Task: estimate the rev-vdW-DF2//r2SCAN+rVV10 result for the etch step (*GeH)(*Si)2Si(OH) + H2O(g) → (*Si)2Si(OH)2 + *GeH2 (H2O breaking the Si-Ge dimer bond) on Si0.5Ge0.5(100)-2×1 with one H saturating the dangling bond of each dimer atom (reacting Si initially bonded to O (1.66 Å), Si (2.35 Å), Si (2.36 Å) and Ge (2.47 Å), breaking the 2.47 Å bond, cell area 1.22 nm²) (remark: not checked against measurements; one random arrangement of the alloy).
Answer: ΔE_ads prior to reaction (< 0 when bound) -0.41 eV and energy change on forming the product from the separated reactants -0.89 eV

Task: estimate the RPBE//r2SCAN+rVV10 result for the etch step (*O)3SiF + CH3F(g) → (*O)2SiF2 + *OCH3 (CH3F breaking the Si-O back bond) on low-cristobalite SiO2(101) surface with 4.9 F per 100 Å² (1.63 nm² surface cell) (remark: not checked against measurements).
Answer: ΔE_ads prior to reaction (< 0 when bound) 0.10 eV and energy change on forming the product from the separated reactants 0.98 eV